First-principles data

## a-InGaZnO4 model prepared by cooling at 270 K/ps, O atom (neighbours Ga at 1.83 Å (which has 4 O), In at 2.10 Å (5 O), In at 2.30 Å (5 O)), pristine structure from quench run 3, 1 eV line broadening, absolute energy scale set by the measured peak of ZnO
r2SCAN with half a core hole results
remark: not checked against measurements; a learned potential made the glass
absolute height of the 1st of 3 peaks in the oxygen K-edge absorption spectrum: 0.80 Mb
σ_peak (O K-edge, 2nd of 3 peaks): 1.12 Mb
oxygen K-edge X-ray absorption cross section at peak 3 of 3: 0.79 Mb

## isolated neutral Mg–S diatomic system, lowest-energy state found, zero impact parameter, as a function of c.m. collision energy
scalar-relativistic PBE0 results
remark: not checked against measurements
minimum approach distance at an energy of 1000 eV: 0.3878 Å
minimum approach distance at an energy of 3000 eV: 0.2364 Å